{"compound": "Si(100)-(2×1), with one OH and one H on each dimer, and every OH on the same side of the row", "system": "Sn atom (in C6H18N3Sn; bonded to 3 N, and to O of the surface) of the adsorbed product of the step O-H* + Sn(NMe2)4 → O-Sn(NMe2)3* + HNMe2, coverage 0.85 per nm²", "method": "r2SCAN ΔSCF on r2SCAN+rVV10 geometries", "remark": "not checked against measurements; the surface is metastable, as it has a lower form; the product may have lower forms; less sure, as electrons probably drifted into a level that the hole pulls down", "Sn 3d5/2 CLS relative to Sn with 4 N neighbors in gaseous Sn(N(CH3)2)4 [eV]": -0.06, "final-state (screening) part of the Sn 3d5/2 shift (relative to Sn bonded to 4 N in gaseous Sn(NMe2)4) [eV]": -1.07}
{"compound": "OH-terminated α-cristobalite SiO2(101) bearing 4.9 single Si–OH groups per square nanometer", "system": "Sn atom (bonded to 2 Cl, and to O of the surface) of intact adsorbed SnCl2, coverage 0.61 per nm²", "method": "PBEsol ΔSCF on r2SCAN+rVV10 geometries", "remark": "not checked against measurements", "ΔBE(Sn 3d5/2) vs. gas-phase SnCl2 (reference Sn bonded to 2 Cl) [eV]": -1.06}